rev-vdW-DF2 run on β-Si3N4(0001) surface terminated with 6.0 NH2 and 6.0 NH per nm², band of the Si-N stretch of NH2 bonded to Si (mixed with the motion of the slab's own bonds; 6 modes per cell) at the reacting site before the step N-MoF5* + NH3 → N-MoF4(NH2)* + HF (earlier: MoF6 binds at N-H and loses F as HF; one surface proton had also moved), 1.5 nm² cell (remark: such values missed their lab check in r2SCAN+rVV10; less sure, as it couples to atoms that were held) finished: mean harmonic wavenumber weighted by IR intensity = 844 cm⁻¹
RPBE at r2SCAN's lattice run on ZrHfO4 (Pc), hydrogen interstitial paired with substitutional lanthanum on the zirconium site (H_{i}–La_{Zr}), polar orthorhombic phase, Hf and Zr in alternate (001) planes, charge 0, C1 symmetry, local vibrational mode: the highest of 2, mainly a stretch of O-H finished: wave number within the harmonic approximation = 3501 cm⁻¹
PBEsol run on clean Ge(100)-p(2×2) with buckled dimers, band of the Hf-N stretch of N bonded to two C and Hf (one mode per cell) at the reacting site after the step Hf(NEtMe)4 → Hf(NEtMe)3* + NEtMe*, 1.3 nm² cell (remark: another conformer than in r2SCAN+rVV10; the product may have lower forms) finished: wave number (harmonic) = 517 cm⁻¹
PBEsol at r2SCAN's lattice run on wurtzite GaN (P63mc), As on N's site next to B on Ga's site, charge 0, Cs symmetry, local vibrational mode: the 3rd highest of 5, in a phonon gap (remark: its lab check passed, but had no case like this) finished: wave number within the harmonic approximation = 433 cm⁻¹
RPBE at r2SCAN's lattice run on hexagonal La2O3 (P-3m1), hydrogen interstitial paired with substitutional yttrium on the lanthanum site (H_{i}–Y_{La}), charge +1, C1 symmetry, local vibrational mode: the highest of 3, mainly a stretch of O-H (remark: rough, as the stretch pulls hard on its neighbours) finished: wave number within the harmonic approximation = 3290 cm⁻¹
r2SCAN+rVV10 run on (2×1) reconstruction of clean Si(001), gain peak (mostly the symmetric B-H stretch of BH2 bonded to Si and Sn) in the infrared difference spectrum (after less before, reacting groups only, field normal to the surface, 20 cm-1 line width) of the step BH3(g) → BH2* + H* (at the two atoms of one dimer (bare Si and bare Sn)), 2.4 nm² cell (remark: the product may have lower forms) finished: wave number (harmonic) = 2495 cm⁻¹
r2SCAN run on zinc-blende AlAs (F-43m), O on As's site next to O on As's site, charge +2, C2v symmetry, local vibrational mode: the 10th highest of 10 found about its light atoms, in a phonon gap (remark: its lab check passed, but had no case like this; further local modes may be missing) finished: wave number within the harmonic approximation = 235 cm⁻¹, ω_harm (¹⁸O substituted for ¹⁶O at both defect O atoms) = 233 cm⁻¹
HSE06 run on 2H-WSe2, hydrogen interstitial paired with substitutional molybdenum on the tungsten site (H_{i}–Mo_{W}), 2H polytype, at the measured lattice, charge +1, Cs symmetry, local vibrational mode: the 3rd highest of 3 found about its light atoms finished: wave number within the harmonic approximation = 774 cm⁻¹
rev-vdW-DF2 run on clean Ru(0001), band of the symmetric Ru-O stretch of O bonded to C and two Ru (mixed with the skeletal bend at Ru bonded to O and 9 Ru; one mode per cell) at the reacting site after the step OMe* → H2C=O* + H* (earlier: OMe is adsorbed alone), 1.0 nm² cell (remark: such values missed their lab check in r2SCAN+rVV10; the product may have lower forms) finished: wave number (harmonic) = 416 cm⁻¹
r2SCAN+rVV10 run on hydroxylated α-cristobalite SiO2(101) (single silanols, 4.9 OH/nm²), band of the O-H stretch of OH bonded to Ge (one mode per cell) at the reacting site before the step Ge-O-H* + HfCl4 → Ge-O-HfCl3* + HCl (earlier: GeCl4 binds at O-H and loses Cl as HCl, then H2O replaces the grafted group's Cl with OH, releasing HCl (three times)), 1.6 nm² cell (remark: such values missed their lab check in r2SCAN+rVV10) finished: wave number (harmonic) = 3801 cm⁻¹, anharmonic wavenumber estimated from a Morse potential = 3617 cm⁻¹, harmonic frequency of the deuterated isotopologue (D replacing H) = 2767 cm⁻¹
r2SCAN run on ZnTe (F-43m), Al on Zn's site next to P on Te's site, charge 0, C3v symmetry, local vibrational mode: the 2nd highest of 6 found about its light atoms, 2-fold degenerate (remark: the defect has a further local mode, which wasn't calculated; further local modes may be missing) finished: wave number within the harmonic approximation = 326 cm⁻¹, harmonic frequency calculated in the 64-atom host supercell with one k-point = 326 cm⁻¹
r2SCAN run on zinc-blende InP (F-43m), antisite phosphorus on the indium sublattice paired with substitutional beryllium on the indium site (PIn–BeIn), charge +1, Cs symmetry, local vibrational mode: the 9th highest of 14 found about its light atoms, mostly of atoms other than the defect's Be and P, in a phonon gap (remark: its lab check passed, but had no case like this; further local modes may be missing; the cell may be too small) finished: wave number within the harmonic approximation = 252 cm⁻¹
r2SCAN+rVV10 run on clean W(110), band of the rock of CH3 bonded to Si and W (the lower in wavenumber of 2 such; 3 modes per cell) at the reacting site after the step SiMe3(NMe2) → SiMe3* + NMe2*, 1.1 nm² cell (remark: such values missed their lab check in r2SCAN+rVV10; the product may have lower forms) finished: mean harmonic wavenumber weighted by IR intensity = 750 cm⁻¹, harmonic frequency of the deuterated isotopologue (D replacing H) = 581 cm⁻¹
RPBE run on tungstenite (WS2) (P63/mmc), hydrogen interstitial paired with substitutional nitrogen on the sulfur site (H_{i}–N_{S}), 2H polytype, at the measured lattice, charge 0, C3v symmetry, local vibrational mode: the highest of 4, mainly a stretch of N-H finished: wave number within the harmonic approximation = 3431 cm⁻¹
r2SCAN+rVV10 run on hydroxylated (-111) surface of monoclinic HfO2 with 2.3 terminal OH/nm² and 2.3 bridging OH/nm², loss peak (mostly the O-H stretch of OH bonded to two Hf) in the infrared difference spectrum (after less before, reacting groups only, field normal to the surface, 20 cm-1 line width) of the step O-H* + RuCp2 → O-Ru(C5H5)* + CpH, 1.3 nm² cell (remark: such values missed their lab check in r2SCAN+rVV10; the product may have lower forms) finished: wave number (harmonic) = 3759 cm⁻¹
r2SCAN+rVV10 run on Ir(111), with a quarter layer of O in fcc hollows (2×2), gain peak (mostly the C-C stretch of CH bonded to two C and Pt; the higher in wavenumber of 2 such) in the infrared difference spectrum (after less before, reacting groups only, field normal to the surface, 20 cm-1 line width) of the step Pt(MeCp)Me3 → C9H15Pt* + H* (Pt(MeCp)Me3 dissociates at a C-H bond of the ring's methyl), 1.0 nm² cell (remark: such values missed their lab check in r2SCAN+rVV10; the product may have lower forms) finished: wave number (harmonic) = 1495 cm⁻¹
RPBE at r2SCAN's lattice run on bixbyite In2O3 (Ia-3), Hf on In's site next to interstitial O, charge -1, C1 symmetry, local vibrational mode: the highest of 5 (remark: its lab check passed, but had no case like this) finished: harmonic frequency calculated in the 80-atom host supercell with one k-point = 742 cm⁻¹
PBEsol run on hydroxylated alpha-Al2O3 (0001) carrying 15.3 × 10¹⁴ bridging OH/cm², band of the bend of CH bonded to two C and Ru (mixed with the C-C stretch of CH bonded to two C and Ru; the 2nd highest in wavenumber of 5 such; 2 modes per cell) at the reacting site after the step O-H* + RuCp2 → O-Ru(C5H5)* + CpH, 1.4 nm² cell (remark: such values missed their lab check in r2SCAN+rVV10; the product may have lower forms) finished: mean harmonic wavenumber weighted by IR intensity = 1017 cm⁻¹
rev-vdW-DF2 run on hydroxylated (-111) face of monoclinic-phase ZrO2 with bridge-bonded OH at an areal density of 4.5 nm⁻², band of the rock of CH3 bonded to Si (the higher in wavenumber of 2 such; 3 modes per cell) at the reacting site after the step O-H* + SiMe3(NMe2) → O-SiMe3* + HNMe2, 1.3 nm² cell (remark: such values missed their lab check in r2SCAN+rVV10; the product may have lower forms) finished: mean harmonic wavenumber weighted by IR intensity = 837 cm⁻¹
RPBE at r2SCAN's lattice run on zincite (ZnO), substitutional tin on the zinc site paired with substitutional silicon on the zinc site (SnZn–SiZn), charge +2, Cs symmetry, local vibrational mode: the 3rd highest of 6 (remark: its lab check passed, but had no case like this) finished: wave number within the harmonic approximation = 815 cm⁻¹
RPBE at r2SCAN's lattice run on zinc-blende GaAs, substitutional selenium on the arsenic site paired with substitutional nitrogen on the arsenic site (SeAs–NAs), charge +1, Cs symmetry, local vibrational mode: the 2nd highest of 3 finished: harmonic frequency calculated in the 64-atom host supercell with one k-point = 452 cm⁻¹
r2SCAN+rVV10 run on bare Au(111), band of the antisymmetric deformation of CH3 bonded to N (4 modes per cell) at the reacting site after the step SiMe3(NMe2) → SiMe3* + NMe2*, 1.2 nm² cell (remark: such values missed their lab check in r2SCAN+rVV10; the real surface's full reconstruction is left out; the product may have lower forms) finished: mean harmonic wavenumber weighted by IR intensity = 1463 cm⁻¹, harmonic frequency of the deuterated isotopologue (D replacing H) = 1056 cm⁻¹
PBEsol run on clean Mo(110), band of the Mo-B stretch of B bonded to two Cl and three Mo (mixed with the B-Cl stretch of Cl bonded to B and two Mo; one mode per cell) at the reacting site after the step BCl3 → BCl2* + Cl*, 1.1 nm² cell (remark: such values missed their lab check in r2SCAN+rVV10; the product may have lower forms) finished: wave number (harmonic) = 333 cm⁻¹
HSE06 at r2SCAN's lattice run on cubic Y2O3 (Ia-3), substitutional hafnium on the yttrium site paired with substitutional aluminum on the yttrium site (HfY–AlY), charge +1, C1 symmetry, local vibrational mode: the highest of 2 found about its light atoms, mainly a stretch of O-Al (remark: its lab check passed, but had no case like this; the structure may be metastable in r2SCAN) finished: wave number within the harmonic approximation = 674 cm⁻¹